We ran r²SCAN on Pt₂PdSi(110) surface (Pnma) and found that its work function Φ is 5.28 eV. When Hf₂Te₃(0001) surface (R3̄) is calculated with r2SCAN+rVV10, the work function Φ is 3.51 eV. We ran r²SCAN on the (111) surface of V6AuAl (Pm-3) and found that its work function Φ is 3.93 eV. When the (130) surface of Pd3Ge2 (Cmcm) is calculated with RPBE, the work function Φ is 4.45 eV. When V₃N₂(112̄6) surface (R3̄c) is calculated with r²SCAN, the work function Φ is 3.81 eV. When the (001) surface of Zr5Hg2In (I4/mmm) is calculated with r²SCAN, the work function Φ is 3.80 eV. We ran r²SCAN on Hf₄Al₃(112̄2) surface (P6/mmm) and found that its work function Φ is 3.82 eV. We ran r²SCAN on Fe₄RhGa₂(101̄1) surface (R3̄m) and found that its work function Φ is 4.18 eV. When the (221) surface of Lu2Au2Sn (P4/mbm) is calculated with r²SCAN, the work function Φ is 3.70 eV. When C14 HfAl₂(101̄0) surface is calculated with r²SCAN, the work function Φ is 3.93 eV. We ran r²SCAN on the (10-11) surface of CaGa2Sb2 (R-3m) and found that its work function Φ is 3.79 eV. We ran r²SCAN on the (211) surface of Nb3Sb (Pm-3n) and found that its work function Φ is 3.80 eV. We ran r²SCAN on Zr₃Ni₄Ge₄(121) surface (Immm) (NM calculation) and found that its work function Φ is 4.32 eV. When Ni₅B₂(311) surface (C2/c) (NM calculation) is calculated with PBEsol, the work function Φ is 5.12 eV. When ZrGa₂(116) surface (I4₁/amd) is calculated with r2SCAN+rVV10, the work function Φ is 4.33 eV. When Sc₆As₂S(201) surface (C2/m) is calculated with r²SCAN, the work function Φ is 2.96 eV. Experimentally, La (A3 (hexagonal), P63/mmc) has a work function of 3.3 eV (thermionic emission). When hcp La(0001) surface is calculated with r²SCAN, the work function Φ is 3.24 eV. We ran r²SCAN on Nb₂VC₂(011̄5) surface (R3̄m) and found that its work function Φ is 4.27 eV. When the (213) surface of TiAl3-type Pd3Tl (I4/mmm) is calculated with r²SCAN, the work function Φ is 4.54 eV. When orthorhombic Ti₃Sn(010) surface is calculated with r²SCAN, the work function Φ is 4.02 eV. We ran r2SCAN+rVV10 on Co₂Ta₄Se₁₃(201̄) surface (C2/m) (NM calculation) and found that its work function Φ is 4.99 eV. When Hf₂ZrAs(130) surface (Cmcm) is calculated with r²SCAN, the work function Φ is 3.98 eV. When Cu₂TiS₄(011) surface (Imma) is calculated with r²SCAN, the work function Φ is 5.75 eV. We ran r²SCAN on Y₂MgCu₂(310) surface (P4/mbm) and found that its work function Φ is 3.58 eV.